Task: estimate the r²SCAN result for an N dangling bond (backed by three Ga) near the interface of SiO2 on the polar faces of GaN (0.9 Å into the GaN from interface 2, the N face, (000-1), of GaN against SiO2, total charge 0, reaction: N• + H2 → N-H + H) (remark: one path at one site in one model; a higher saddle may be missing; not checked against measurements).
Answer: forward barrier 1.11 eV and reverse barrier 1.46 eV